{"formula": "CuGe4SSe4", "sg": "R3m", "xc": "DFT-PBEsol", "formation energy [eV per atom]": -0.2}
{"formula": "orthorhombic ordered Mg₀.₅Zn₀.₅S", "sg": "Pna2₁", "xc": "PET-OMat-S+D3(BJ) (machine-learned potential)", "formation energy [eV per atom]": -1.2}
{"formula": "tetragonal indium gallium aluminum phosphide (In₂Ga₃AlP₆)", "sg": "P4̄m2", "xc": "DFT-r2SCAN", "formation energy [eV per atom]": -0.5}
{"formula": "orthorhombic ordered ZrTe₀.₅Se₀.₅", "sg": "Imma", "xc": "SevenNet-l3i5 (machine-learned potential)", "formation energy [eV per atom]": -1.0}
{"formula": "Zr3Ti2NbN6", "sg": "P3m1", "xc": "DFT (LDA)", "remark": "doubtful: it includes the strain energy of another functional's geometry", "formation energy [eV per atom]": -2.3}
{"formula": "Rb2PbBrI3", "sg": "Immm", "xc": "DFT-r2SCAN", "formation energy [eV per atom]": -1.5}
{"formula": "rhombohedral BiGa₃S₂Te₄", "sg": "R3m", "xc": "DFT (LDA)", "remark": "doubtful: it includes the strain energy of another functional's geometry", "formation energy [eV per atom]": -0.2}
{"formula": "Ta3Ti2CN4", "sg": "P3m1", "xc": "SCAN", "remark": "doubtful: it includes the strain energy of another functional's geometry", "formation energy [eV per atom]": -1.2}
{"formula": "CuAu-I Ga₀.₅Al₀.₅As", "xc": "RPA@r2SCAN", "formation energy [eV per atom]": -0.5}
{"formula": "rhombohedral ordered NiZr₀.₅Ti₀.₅O₃", "sg": "R3", "xc": "DFT-HSE06", "formation energy [eV per atom]": -2.6}
{"formula": "trigonal copper nickel indium antimonide (CuNi₂InSb)", "sg": "P3m1", "xc": "MS-PBEl", "formation energy [eV per atom]": -0.1}
{"formula": "CdMg2Cu2", "sg": "I4/mmm", "xc": "DFT-PBEsol", "formation energy [eV per atom]": 0.2}
{"formula": "tetragonal manganese indium gallium telluride (MnInGaTe₄)", "sg": "I4̄", "xc": "DFT (LDA)", "remark": "not the ground state; doubtful: it includes the strain energy of another functional's geometry", "formation energy [eV per atom]": -0.1}
{"formula": "rhombohedral AgBC₄P₃N", "sg": "R3m", "xc": "DFT-r2SCAN", "formation energy [eV per atom]": 0.8}
{"formula": "orthorhombic GaAsO₄", "sg": "Cmmm", "measured": "GaAsO4 (P3121): formation enthalpy -240.6 kcal/mol (298 K)", "xc": "RPA@r2SCAN", "formation energy [eV per atom]": -1.7}
{"formula": "trigonal GeSc₄STe₆", "sg": "P3̄m1", "xc": "r2SCAN+rVV10", "formation energy [eV per atom]": -1.2}
{"formula": "tetragonal silver copper aluminum sulfide (AgCuAl₂S₄)", "sg": "I4̄2m", "xc": "DFT-r2SCAN", "formation energy [eV per atom]": -0.9}
{"formula": "monoclinic potassium silver zirconium selenide (K₂Ag₂ZrSe₄)", "sg": "C2/m", "xc": "DFT (LDA)", "formation energy [eV per atom]": -1.0}
{"formula": "Ag2CuSnS4", "sg": "I-4", "xc": "SevenNet-l3i5 (machine-learned potential)", "formation energy [eV per atom]": -0.2}
{"formula": "trigonal intermetallic Sc₂MnCo₂Sn", "sg": "P3̄m1", "xc": "DFT-r2SCAN", "formation energy [eV per atom]": -0.3}
{"formula": "tetragonal ordered FeSi₀.₅Ge₀.₅", "sg": "P4/mmm", "xc": "DFT-r2SCAN", "formation energy [eV per atom]": 0.1}
{"formula": "rhombohedral gold indium silver antimonide (AuIn₂Ag₂Sb)", "sg": "R3̄m", "xc": "DFT-PBEsol", "formation energy [eV per atom]": 0.0}
{"formula": "trigonal RuMoSi₄C₆", "sg": "P3m1", "xc": "DFT-HSE06", "formation energy [eV per atom]": 0.1}
{"formula": "Lu2Cu2S2TeSe", "sg": "Cm", "xc": "DFT-PBEsol", "formation energy [eV per atom]": -1.2}